At the GGA-PBE level, Al1 In3 N1 Sb3 [Pmm2, No. 25] shows an energy of formation of 0.12 eV/atom.
According to GGA-PBE, Cd3ZnHgSeTe4 [C222] has a volume of 33.6 Å³/atom.
At the GGA-PBE level, Co9 Fe1 [P-6m2, No. 187] (external pressure of 4.5 GPa) shows a lattice constant a of 2.472 Å, a lattice constant c of 20.15 Å, a density of 9.129 g/cm³, a mean distance to the nearest neighbour of 2.455 Å, a shortest distance from Co to its first shell of neighbours of 2.450 Å and a longest distance from Co to its first shell of neighbours of 2.526 Å.
At the rev-vdW-DF2 level, C3 Ge1 Si4 [R3m, No. 160] shows a lattice constant a of 3.048 Å, a lattice constant c of 39.56 Å, a density of 3.458 g/cm³ and a mean distance to the nearest neighbour of 1.957 Å.
According to mBJ, smithsonite (ZnCO3) [R-3c] (-1.5% biaxial strain in the (10-10) plane) has a hole mass (harmonic mean over directions) of 1.918 m_e.
According to MACE-MPA-0 (machine-learned potential), HfTi5N6 [P-31m] has a bulk modulus of 270 GPa.
At the TPSS level, Cu4 Rb1 S3 [P4/mmm, No. 123] (under +5.4% shear between [110] and [001]) shows a density of states within about 0.2 eV of the Fermi level of 0.520 states/eV per atom.
At the PET-MAD-S 1.6 (machine-learned potential) level, Mg1 Pb2 S2 Se1 [P3m1, No. 156] shows a shear modulus (Hill average) of 29.07 GPa, a Young's modulus (Hill average) of 74.74 GPa, an elastic constant C11 of 88.57 GPa, an elastic constant C12 of 37.78 GPa, an elastic constant C13 of 43.85 GPa and an elastic constant C33 of 95.99 GPa.